Calculated properties

Compound; Symmetry; System; Theory; Remark; Result; experiment
ordered RaSr0.5Ca0.5Br4; C2/m, monoclinic; +2% uniaxial strain along [010]; HSE06; -; mean atomic volume 36.8 Å^3/atom; -
Al5InAs3P3; P3m1, trigonal; -1% biaxial strain in the (0001) plane; GFN1-xTB (tight binding); -; mean atomic volume 22.1 Å^3/atom; -
AgAuCaGe2; I-4m2, tetragonal; -; HISS+SOC; -; mean atomic volume 20.2 Å^3/atom; -
calcium chloride; Pbcn, orthorhombic; -; B3PW91; -; calculated E_gap 7.50 eV; CaCl2 (Pnnm): band gap 10.5 eV (single crystal, XPS and quantum yield)
GaAgSe2O8; C2/m, monoclinic; -; PBEsol; -; mean atomic volume 13.5 Å^3/atom; -
ThCs2Br6; P-3m1, trigonal; -; LC-ωPBE; -; calculated E_gap 10.56 eV; -
zinc-blende ZnSe; F-43m; -; PET-OMAD-S (machine-learned potential); -; formation enthalpy -0.67 eV atom⁻¹; formation enthalpy -164.54 kJ/mol, or -0.85267 eV/atom (298 K)
ordered Cs0.5Rb0.5AgTe; P-3m1, trigonal; -; HSE06; -; calculated smallest valence-to-conduction band gap at the same k-point 1.327 eV; -
VCs2I3F; Immm, orthorhombic; +3% uniaxial strain along [010]; PBEsol; -; "average DOS within approximately ±0.2 eV of the Fermi level 0.399 states/eV per atom; spin polarization ratio near the Fermi energy 100 %; highest spin moment of any atom 2.314 μ_B; strain energy 3.312 meV/atom; uniaxial stress σ (positive in tension) 1.066 GPa"; -
Al2Se5; I4/m; +1% biaxial strain in the (001) plane, other dimensions held; WC; -; calculated smallest valence-to-conduction band gap at the same k-point 1.742 eV; -
Gd2BaO3; P-3m1, trigonal; -; r2SCAN; not the ground state; magnetic moment per atom 2.34 μB per atom; -
ordered CsSbS0.5Te1.5; P1, triclinic; -; PBEsol; -; mean atomic volume 41.7 Å^3/atom; -
LiRuO3; Pmmm, orthorhombic; -; PBEsol; -; average DOS within approximately ±0.2 eV of the Fermi level 0.681 states/eV per atom; -
LaAgNiZn; R3m; -; HSE12s; -; θ_D^el 213.9 K; -
Nb2Zr2CN; P3m1, trigonal; -; BEEF-vdW; -; formation enthalpy -0.76 eV atom⁻¹; -
ordered Hf0.5Zr0.5Au; P4mm, tetragonal; -; PBEsol; -; bulk modulus 151 GPa; -